Computed values

[DFT-HSE06] carbon interstitial close to the amorphous SiO2/amorphous InGaZnO4 interface, 1.4 Å into the amorphous InGaZnO4 from interface 2, bonded to 1 Ga + 2 O at charge +2, bonded to 2 O + 1 Zn at charge 0, Fermi level at the VBM of amorphous InGaZnO4, against graphite (remark: one site in one model; includes a wider rearrangement of the stack; not checked against measurements): formation energy (charge +1) = 0.50 eV
[rev-vdW-DF2] F at a subsurface interstitial site of the Co/Si-terminated CoSi2(110) surface, the most weakly bound atom of an adsorbed layer of 4.9 F atoms/nm² (4 per cell), with the others left on the surface, most stable site up to 2.15 Å deep (remark: metastable, as a structure with a displaced host atom lies over 1 eV lower): vibrational frequency of F in the fixed host (lowest of three modes) = 177 cm⁻¹, vibrational frequency of F in the fixed host (middle of three modes) = 370 cm⁻¹, vibrational frequency of F in the fixed host (highest of three modes) = 487 cm⁻¹
[DFT-r2SCAN] Ag at the (11-22)[1-100] symmetric tilt grain boundary in hcp Ru, substituting for Ru, 1.06 solute atoms per nm²: shortest Ag-Ru distance = 2.67 Å, Bader charge of the Ag solute = -0.11 e, expansion normal to the boundary, relative to the clean one = 0.02 Å
[LAK on r2SCAN geometries] low-density non-crystalline InGaZnO4 (mass density 5.24 g/cm³), Ga atom (neighbours O at 1.84, 1.85 and 1.85 Å; H at 1.67 Å; nearest metal Zn at 2.86 Å; 1.67 Å from the defect) at an O vacancy holding one H (charge 0; as H on metal; the missing O was bonded to 2 Ga and 1 Zn; nearest metals Ga at 2.1 Å, Ga at 2.5 Å, Zn at 2.7 Å, Ga at 3.4 Å and In at 3.4 Å) (remark: not checked against measurements; a learned potential made the glass; the isotropic part lacks core polarization; this form is never the stable one in HSE06): isotropic ⁶⁹Ga hyperfine coupling = 294 MHz, principal ⁶⁹Ga hyperfine value (smallest in size) = 278 MHz, principal ⁶⁹Ga hyperfine value (middle in size) = 279 MHz, principal ⁶⁹Ga hyperfine value (largest in size) = 324 MHz
[RPBE] diffusion of the pair of substitutional Mg and a vacancy on Al sites along the coincidence interface of Al3Sc(111) with O-terminated α-quartz SiO2(0001), matched at 3:4 surface cells, rotated by 30°, SiO2 strained by 1.7% and 1.7% (remark: the same calculation in r2SCAN missed its lab check; an idealized interface; a lower structure may exist): migration barrier (along [10-1]) = 2.63 eV, migration barrier (along [-12-1]) = 2.63 eV, migration barrier in the easiest direction minus the bulk's = 1.69 eV, migration barrier in the easiest direction minus the bulk's, plus the segregation energy = -1.18 eV
[PBEsol ΔSCF on r2SCAN+rVV10 geometries] am-Al2O3 with a surface OH concentration of 7.2 per nm², Mo atom (bonded to 5 Cl, and to O of the surface) of intact adsorbed MoCl5, coverage 0.90 per nm² (remark: not checked against measurements; one small patch, and a learned potential made the glass; the surface is metastable, as it has a lower form; less sure, as electrons probably drifted into a level that the hole pulls down; about the mean of a spin-split line; less sure for a transition metal in a compound): core-level Mo 3d5/2 binding-energy shift (relative to Mo bonded to 6 C in gaseous hexacarbonylmolybdenum) = 1.76 eV
[DFT-HSE06] orthorhombic silicon carbodiimide nitride (Si2CN4) (space group Aea2, no. 41), Ir substituting for Si (remark: spin-orbit coupling matters here, and is left out; less sure for a partly filled d or f shell; the host's gap may be too narrow): transition level above valence band (+1/0) = 1.40 eV, transition level below conduction band (+1/0) = 4.38 eV, transition level above valence band (0/-1) = 2.54 eV, transition level below conduction band (0/-1) = 3.24 eV, transition level above valence band (-1/-2) = 4.32 eV, transition level below conduction band (-1/-2) = 1.47 eV
[LAK on r2SCAN geometries] non-crystalline In–Ga–Zn oxide with [In]:[Ga]:[Zn] = 1:3:6, Zn atom (bonded to 5 O; 3.63 Å from the defect) at interstitial H (charge -1; as H on metal; nearest metals Zn at 1.7 Å, Ga at 1.7 Å, Zn at 2.5 Å, Zn at 2.9 Å and Zn at 3.1 Å) (remark: such values missed their lab check; a learned potential made the glass; usually not the lowest form at this charge): quadrupole coupling C_Q of ⁶⁷Zn = -21.7 MHz
[transition-state theory on RPBE//r2SCAN+rVV10] otherwise uncovered germanium (001) surface with 2×1 periodicity, reaction CH3* + H* → CH4(g) (recombinative desorption) at neighbouring atoms of two dimers in one row (Ge-CH3 and Ge-H), 2.56 nm² cell (remark: r2SCAN+rVV10 missed its lab check on barriers): log10 of the rate constant of crossing the barrier in s⁻¹ (300 °C) = -8.7, log10 of the rate constant of crossing the barrier in s⁻¹ (400 °C) = -5.4, log10 of the rate constant of crossing the barrier in s⁻¹ (500 °C) = -3.0
[BEEF-vdW on rev-vdW-DF2 geometries] pristine Pt(111), ordered monolayer of the phosphonic acid C11H25O3P (R-PO(OH)2 → RPO3H* + ½ H2, R = undecyl) (remark: not checked against measurements; a small difference, which magnifies errors): reaction energy per added molecule (on going from 3.75 to 4.28 per nm², negative if favourable) = -1.3 eV
[DFT-HSE06] tetragonal BaTiO3 (space group P4mm), Ir on Ti's site (remark: the perfect host is probably unstable at 0 K): distance from the Ir atom to its nearest neighbour, O (charge 0) = 1.99 Å, displacement of the Ir atom from the lattice site (charge 0) = 0.15 Å, distance from the Ir atom to its nearest neighbour, O (charge -1) = 2.07 Å, displacement of the Ir atom from the lattice site (charge -1) = 0.16 Å
[harmonic transition-state theory on rev-vdW-DF2] the reaction Ni(CO)4* → Ni(CO)3* + CO* on Al/Ni-terminated NiAl(110) precovered with 2.1 CH3CH(CH2)CH3 per nm², 0.94 nm² cell (remark: this method missed its lab check on clean surfaces' barriers; no saddle, as the path falls straight to the products; may be too fast, as any rise to the separated fragments isn't counted): log10 of the reaction probability per collision from the gas (300 °C, if the layer doesn't block it) = 0.0